| crystal | space group | theory | energy of formation [eV/atom] |
|---|---|---|---|
| Ni-Sn compound Ni2Sn3 | R-3c, no. 167 | DFT (r2SCAN) | -0.11 |
| YPuO5 | C2/c | r2SCAN+U | -2.87 |
| Ti2Fe2Pt2GaAl | P-4m2, no. 115 | DFT (r2SCAN) | -0.69 |
| zirconium tantalum nitride Zr4TaN4 | I4/m, no. 87 | DFT (r2SCAN) | -1.66 |